Computed values

## Sn4S3Se (space group Cmmm)
GGA-PBEsol results
heat of formation: -0.45 eV per atom